Computed values

## MgZn3S2Te2 [Cm]
PBEsol results
calculated bandgap: 0.36 eV

## BaTiV2O8 [C2/m], (110) surface, 4.7 Å film
r2SCAN results
ionization energy: 7.89 eV

## Mg<sub>2</sub>Sc<sub>2</sub>Zr [I4/mmm, tetragonal], (101) surface, slab thickness = 9.5 Å
LDA results
remark: doubtful: it includes the strain energy of another functional's geometry
specific surface energy: 1.39 J m-2

## CoSbTh [F-43m, cubic], rhodium-on-cobalt substitution, site fraction 1/8
HSE06 results
remark: doubtful: it includes the strain energy of another functional's geometry
substitution energy: -1.92 eV

## Mo<sub>2</sub>SSe<sub>2</sub>Te [P3m1, trigonal], neutral sulfur monovacancy, 24-atom supercell, referenced to the pure elements
HSE06 results
remark: doubtful: it includes the strain energy of another functional's geometry
ΔE<sub>f</sub>: 3.51 eV

## GeSe<sub>6</sub>Sn<sub>5</sub> [C2/m, monoclinic], (010) surface, slab thickness = 12.5 Å
HSE12s results
calculated bandgap: 1.07 eV

## Cu<sub>2</sub>Se<sub>4</sub>SiZn [Fmm2, orthorhombic]
HSE06 results
lowest photon energy hν with α ≥ 10 μm⁻¹: 2.798 eV
R at 589 nm: 23.00 %
RI at 589 nm: 2.835
imaginary part of the refractive index at 589 nm: 0.145
RI at 193 nm: 2.491
imaginary part of the refractive index at 193 nm: 1.660

## FeNV<sub>3</sub> [Cmcm, orthorhombic]
PBEsol results
compression modulus: 264 GPa

## In3PAs2 [P3m1], neutral In vacancy (site 6 of 6), 48-atom cell
r2SCAN results
mean radial shift ⟨Δr⟩ of the defect's first neighbours (negative if inward): -0.266 angstrom
maximum host-atom displacement Δr<sub>max</sub>: 0.299 angstrom

## Co<sub>3</sub>Se<sub>4</sub> [C2/m, monoclinic]
PBEsol results
E<sub>form</sub>: -0.33 eV per atom
observed: Co0.75Se (alloy): formation enthalpy -54.5 kJ/mol (298.15 K, recalculated from high-temperature measurements)

## Hg4ZnSe4Te [Imm2]
Stillinger-Weber (force field) results
atomic volume: 28.1 Å3/atom

## O<sub>3</sub>TiZn [P-1, triclinic], (100) surface, slab thickness = 9.9 Å
PBEsol results
E<sub>vac</sub> − E<sub>CBM</sub>: 3.42 eV

## Ca3VN3 [Cmcm], (001) surface, 10.0 Å film
HISS results
ionization energy: 3.51 eV

## GeNiZr [P4/nmm, tetragonal], (100) surface, slab thickness = 13.3 Å
vdW-DF3-opt2 results
workfunction: 4.18 eV

## Al<sub>2</sub>In<sub>2</sub>PSb<sub>3</sub> [P1, triclinic], germanium-on-antimony substitution (site 2 of 3), site fraction 1/12
AM05 results
remark: doubtful: it includes the strain energy of another functional's geometry
substitution energy: 0.71 eV

## NaO<sub>9</sub>Sr<sub>2</sub>Ta<sub>3</sub> [P-3m1, trigonal], neutral oxygen monovacancy (5-fold site), 30-atom supercell, referenced to the pure elements
PBEsol results
ΔE<sub>f</sub>: 6.55 eV